Computed values

Compound & Method & Remark & Eb at the lowest-energy site, relative to the free atom (positive = bound) [eV] & Relative energy of the deepest site (zero: Ca atom in its bulk) [eV] & Most favorable site energy, adatom on the perfect sheet as reference [eV] \\
\hline
one Ca atom on free-standing monolayer 1H-MoS2 with one S vacancy in the upper face & r2SCAN+rVV10 & this method missed its lab check & 4.25 & -2.01 & -2.49 \\